DFT results

Crystal; Case; Method; Remark; Result
(101) surface of α-cristobalite SiO₂ with a single-silanol density of 4.9 nm⁻²; "C atom (in C10H24N3W; bonded to 3 H and C; one of 6 alike) of the adsorbed product of the step O-H* + W(NtBu)2(NMe2)2 → O-W(NtBu)2(NMe2)* + HNMe2, at a coverage of 0.61/nm²"; r²SCAN ΔSCF on r²SCAN+rVV10 geometries; "its lab check passed, but had no case like this; the product may have lower forms"; C 1s core-electron binding energy (CEBE) from the adsorbate-free substrate's vacuum level on a scale anchored to one measured line 289.85 eV
bare Si(100), with buckled dimers (p(2×2)); "C atom (in C6H7; bonded to H and 2 C; one of 4 alike) of reacted Pt(MeCp)Me3 (split into C8H13Pt (on Si) and CH3 (on Si)), coverage 0.85 per nm²"; PBEsol ΔSCF on r²SCAN+rVV10 geometries; "its lab check passed, but had no case like this; other products may be lower; less sure, as electrons probably drifted into a level that the hole pulls down"; C 1s core-electron binding energy (CEBE) from the adsorbate-free substrate's vacuum level on a scale anchored to one measured line 289.34 eV
bare Ru(0001) surface; "C atom (bonded to H, 2 C and Ru; one of 5 alike) of intact adsorbed (benzene)(1,3-cyclohexadiene)ruthenium, at a coverage of 0.99/nm²"; PBEsol ΔSCF on r²SCAN+rVV10 geometries; "its lab check passed, but had no case like this; partly dissociated, with a bond stretched by over 18%; at best metastable, as a reacted form is lower"; C 1s core-level binding energy (CLBE, Fermi-level reference, aligned to one measured peak) 284.28 eV
clean α-Al₂O₃(0001) surface; "C atom (in C2H5; bonded to 3 H and C) of reacted GaEt3 (split into C4H10Ga (on Al and O) and C2H5 (on Al)), at a coverage of 0.73/nm²"; HSE06 ΔSCF on r²SCAN+rVV10 geometries; "its lab check passed, but had no case like this; other products may be lower"; C 1s core-electron binding energy (CEBE) from the adsorbate-free substrate's vacuum level on a scale anchored to one measured line 289.13 eV
bare Mo(110) surface; "C atom (in C6H14N; bonded to H, N and 2 C; one of 2 alike) of the adsorbed product of the step SiH3(NiPr2) → SiH3* + NiPr2*, at a coverage of 0.89/nm²"; r²SCAN ΔSCF on r²SCAN+rVV10 geometries; "its lab check passed, but had no case like this; the product may have lower forms"; C 1s core-level binding energy (CLBE, Fermi-level reference, aligned to one measured peak) 285.65 eV